Calculated properties

We ran DFT-PBEsol on a freestanding sheet of In6TeSSe4 (+0.8% uniaxial strain in its plane, at right angles to a shortest lattice vector) (remark: doubtful) and found that its ionization potential is 5.63 eV. We ran DFT (r2SCAN) on ordered Ga0.5Al1.5O3 in R-3, #148 and found that its lowest optical phonon at the zone centre (negative if imaginary) is 178.6 cm⁻¹, its mean electronic relative permittivity is 3.155, its long-wavelength refractive index (mean over directions) is 1.776 and its birefringence (extraordinary less ordinary index) is -0.073. When Mg2Cd2HgSe5 in P3m1, #156 is calculated with PET-MAD-S 1.6 (machine-learned potential), the lowest optical phonon at the zone centre (negative if imaginary) is 14.83 cm⁻¹. We ran DFT-PBE on InGaNAs in R3m, #160 (-2% biaxial strain in the (0001) plane) and found that its strain normal to the (0001) plane is 1.150 %.